DFT results

| Compound | Symmetry | Case | Functional | Remark | Result | measured |
|---|---|---|---|---|---|---|
| zinc telluride | - | - | DD-r2SCANH with spin-orbit coupling | - | computed E_g 2.27 eV | band gap 2.3 eV (bulk) |
| BaMg₂Au₃ | Cmcm | - | DFT-r2SCAN | - | calculated density 8.94 g/cm³; formation energy with respect to competing phases 23 meV atom⁻¹; E_coh 3.29 eV/atom; DOS at the Fermi level 0.43 per eV per atom | - |
| CsCl-type GdAu | - | - | DFT-r2SCAN | - | largest site-resolved magnetic moment 7.18 μ_B; μ_0M_s 0.00 T; spin polarization ratio at the Fermi energy (absolute value) 0.00 %; energy of the lowest non-ferromagnetic order relative to the ferromagnetic state -29 meV per magnetic atom | - |
| Sc₅Zr₄N₁₀ | C2/m | (010) surface | PET-MAD, on structures that it relaxed and DFT didn't | on (010), O next to Zr, H to N | machine-learned force field (MLFF) energy of side-by-side H₂O dissociation products at MLFF-optimized geometries -1.86 eV | - |
| RbTl₂In₂ | I4/mmm | - | r2SCAN+rVV10 | - | elongation ratio of the Wulff shape 1.05; flatness of the crystal's equilibrium form 1; Wulff area fraction of the main facet family 29 %; area-averaged γ of the equilibrium crystal shape (ECS) 0.53 J/m²; E_f of a 5 nm nanoparticle -0.024 eV/atom; Wadell sphericity of the Wulff polyhedron 0.97 | - |
| Hf₂TiC₃ | P3̄m1 | - | DFT-r2SCAN | - | compression modulus 247 GPa | - |
| Ti5Mn4Ag | P4/mmm | no spin | DFT-r2SCAN | - | atomic volume 13.9 Å3/atom | - |
| Fe₄Si | I4/m | - | DFT-r2SCAN | - | calculated density 7.20 g/cm³; formation energy with respect to competing phases 61 meV atom⁻¹; E_coh 4.79 eV/atom; DOS at the Fermi level 0.46 per eV per atom | - |
| NdHBr2 | P63/mmc | - | r2SCAN+rVV10 | - | atomic volume 24.0 Å3/atom | - |
| PbMg₇Hg₄Zn₄S₁₆ | I4̄ | no spin | r2SCANh | - | computed E_g 1.42 eV | - |
| Sr3Nb2O7 | I4/mmm | neutral O vacancy | DFT-r2SCAN | - | change in total supercell magnetisation on introducing a vacancy 0.16 μ_B | - |
| silver permanganate | P2₁/c | - | DFT-r2SCAN | - | enthalpy of formation -0.99 eV/atom | - |
| AgMgCdInTe₄ | I4̄ | - | r2SCAN+rVV10 | - | atomic volume 33.7 Å3/atom | - |
| Ca₃CuAg | Pmc2₁ | - | r2SCAN+rVV10 | - | shear modulus of elasticity 14 GPa; E 37 GPa | - |
| Mn₂Ge | P6₃/mmc | - | DFT-r2SCAN | - | calculated density 6.83 g/cm³; formation energy with respect to competing phases 41 meV atom⁻¹; E_coh 3.59 eV/atom; DOS at the Fermi level 0.52 per eV per atom | - |
| Sc₃As₂Se | P3̄m1 | (011̄2) surface | r2SCAN+rVV10 | - | electron work function 3.46 eV | - |